DFT results

iron oxide (FeO) (P6₃/mmc), ↑↑↓ | DFT-PBEsol (remark: doubtful) | energy referenced to the calculation started from parallel spins 89.10 meV per Fe atom
intermetallic TaFe (Pm-3m), ↑↑↓↓ spin order | hybrid DFT (HSE06) (remark: doubtful) | energy referenced to the calculation started from parallel spins 130.6 meV per Fe atom